{"formula": "F–H bond scission in adsorbed HF on Mo(110) with a F precoverage of 10.7 × 10^14 cm⁻²", "case": "1.12 nm² cell", "xc": "rev-vdW-DF2", "remark": "this method missed its lab check on clean surfaces' barriers; the layer has a lower arrangement that the search missed; the layer rearranges into a higher form than its reference, and a lower one may exist; any barrier to entering the layer is left out", "apparent activation barrier, referenced to the gas-phase reactant [eV]": -0.04}
{"formula": "BH₃(ads) → BH₂(ads) + H(ads) on Ru(0001) at a Cl precoverage of 5.9 nm⁻²", "case": "1.02 nm² cell", "xc": "RPBE//rev-vdW-DF2", "remark": "any barrier to entering the layer is left out", "apparent activation barrier, referenced to the gas-phase reactant [eV]": -1.30}